Calculated properties

With r2SCAN, we obtain for WTa2Mo2C5 in R3m a density of electronic states g(E) within roughly 0.2 eV on either side of the Fermi level of 0.448 states/eV per atom.
With AM05, we obtain for tantalum arsenide in #189 a density of electronic states g(E) within roughly 0.2 eV on either side of the Fermi level of 0.439 states/eV per atom.
With r2SCAN+rVV10, we obtain for Mo3Ru4Co in #35 a density of electronic states g(E) within roughly 0.2 eV on either side of the Fermi level of 0.875 states/eV per atom.
With vdW-DF2, we obtain for SrCa2Ga4 in #71 a density of electronic states g(E) within roughly 0.2 eV on either side of the Fermi level of 0.749 states/eV per atom.
Calculations on Ba2InSbP in #11 with v2-sregTM yield a density of electronic states g(E) within roughly 0.2 eV on either side of the Fermi level of 0.466 states/eV per atom.
Calculations on MnAg5 in #65 with r2SCAN+rVV10 yield a density of electronic states g(E) within roughly 0.2 eV on either side of the Fermi level of 0.321 states/eV per atom, a degree of spin polarisation around EF of -17.20 % and a maximum local spin moment of 4.467 Bohr magnetons.
With TM, we obtain for HgCu5 in #189 a density of electronic states g(E) within roughly 0.2 eV on either side of the Fermi level of 0.288 states/eV per atom.
Calculations on LaFeGa5 in P4/mmm (on the lattice of UFeGa5) with PBEsol yield a density of electronic states g(E) within roughly 0.2 eV on either side of the Fermi level of 0.468 states/eV per atom.
Calculations on Co3PtNi2 in #10 (ε_[010] = +2.25%, uniaxial) with PBEsol yield a density of electronic states g(E) within roughly 0.2 eV on either side of the Fermi level of 1.205 states/eV per atom, a degree of spin polarisation around EF of -70.74 %, a maximum local spin moment of 1.771 Bohr magnetons, a strain-induced change in total energy of 6.166 meV atom⁻¹ and a uniaxial tensile stress (negative in compression) of 7.230 GPa.
Calculations on L12 HfPt3 with r2SCAN yield a density of electronic states g(E) within roughly 0.2 eV on either side of the Fermi level of 0.059 states/eV per atom, a Voigt–Reuss–Hill shear modulus of 120.8 GPa, an E_Hill of 312.3 GPa, a single-crystal elastic constant C11 of 383.1 GPa, a single-crystal elastic constant C12 of 185.7 GPa and a single-crystal elastic constant C44 of 138.2 GPa.
With SCAN, we obtain for AgIn in P4mm (started as P4mm) (remark: doubtful) a density of electronic states g(E) within roughly 0.2 eV on either side of the Fermi level of 0.377 states/eV per atom.
With r2SCAN, we obtain for HfPt2Se5Te in #156 ((0001)-plane biaxial strain: +0.75%) (remark: doubtful: the average over energy may be far from the value at the Fermi level itself, and can even change the other way) a density of electronic states g(E) within roughly 0.2 eV on either side of the Fermi level of 0.099 states/eV per atom.
Calculations on Ge3S4Te2 in #164 with TPSS yield a density of electronic states g(E) within roughly 0.2 eV on either side of the Fermi level of 0.511 states/eV per atom.
Calculations on face-centered cubic rhodium metal ((110) plane strained biaxially by +2%, remaining dimensions unchanged) with AM05 yield a density of electronic states g(E) within roughly 0.2 eV on either side of the Fermi level of 1.379 states/eV per atom, a Fermi velocity averaged over the Fermi surface of 5.835 10⁵ m/s, a strain-induced change in total energy of 22.06 meV atom⁻¹ and an average in-plane stress (tensile positive) of 12.93 GPa.
With SCAN, we obtain for Nb3Cr2Mo4 in P-3m1 (remark: doubtful) a density of electronic states g(E) within roughly 0.2 eV on either side of the Fermi level of 0.625 states/eV per atom.
With SG4, we obtain for Pd2CoNiGe2 in #115 a density of electronic states g(E) within roughly 0.2 eV on either side of the Fermi level of 0.433 states/eV per atom.
Calculations on Co3Si in #194 (ε_[1-100] = +3%, uniaxial) with AM05 yield a density of electronic states g(E) within roughly 0.2 eV on either side of the Fermi level of 1.170 states/eV per atom.
Calculations on hexagonal tantalum disilicide ((0001)-plane biaxial strain: +1.5%) with v2-sregTM yield a density of electronic states g(E) within roughly 0.2 eV on either side of the Fermi level of 0.334 states/eV per atom.
With PBEsol, we obtain for Ti2CrN3 in #139 ((001)-plane biaxial strain: -0.75%) a density of electronic states g(E) within roughly 0.2 eV on either side of the Fermi level of 0.344 states/eV per atom, a degree of spin polarisation around EF of -15.31 %, a maximum local spin moment of 2.013 Bohr magnetons, a magneto-crystalline anisotropy energy per atom (positive values indicate an easy axis) of 0.028 meV atom⁻¹, a uniaxial magnetocrystalline anisotropy constant Ku (positive for easy axis) of 0.507 MJ/m³ and an orbital part of the moment on the most strongly magnetic element of -0.036 Bohr magnetons.
Calculations on molybdenum phosphide in #187 ((11-20)-plane biaxial strain: +2%) with HSE06 yield a density of electronic states g(E) within roughly 0.2 eV on either side of the Fermi level of 0.294 states/eV per atom, a Fermi velocity averaged over the Fermi surface of 7.764 10⁵ m/s, a strain-induced change in total energy of 18.31 meV atom⁻¹ and an average in-plane stress (tensile positive) of 10.27 GPa.
Calculations on LaAuSTe in R-3m with vdW-DF-cx yield a density of electronic states g(E) within roughly 0.2 eV on either side of the Fermi level of 0.024 states/eV per atom.
Calculations on Hf4B3C in #221 with MS2 yield a density of electronic states g(E) within roughly 0.2 eV on either side of the Fermi level of 0.459 states/eV per atom.
Calculations on V2MoSi2 in #127 with HSE06 yield a density of electronic states g(E) within roughly 0.2 eV on either side of the Fermi level of 0.492 states/eV per atom, a Voigt–Reuss–Hill shear modulus of 137.0 GPa, an E_Hill of 341.7 GPa, a single-crystal elastic constant C11 of 432.9 GPa, a single-crystal elastic constant C12 of 172.5 GPa and a single-crystal elastic constant C13 of 126.0 GPa.
Calculations on BaOsN3 in #26 with PBEsol yield a density of electronic states g(E) within roughly 0.2 eV on either side of the Fermi level of 0.240 states/eV per atom.